A complex of Sr substituting for Hf and W substituting for Hf in baddeleyite-type hafnium oxide (charge +1, spin 1/2, about C1 symmetry, nucleus: Hf with 7 O at 2.04 to 2.27 Å, 3.89 Å from the atom with the most spin) was studied in r2SCAN on HSE06 geometries (remark: this charge is never the stable one; the isotropic part lacks core polarization), where its isotropic hyperfine coupling constant of ¹⁷⁷Hf equals 3.24 MHz and its axial part (A∥ − A_iso)/2 of the ¹⁷⁷Hf hyperfine tensor equals 2.90 MHz.